CdZnSe₂ (R3m, no. 160) / Stillinger-Weber (force field) / bulk modulus B_0 60 GPa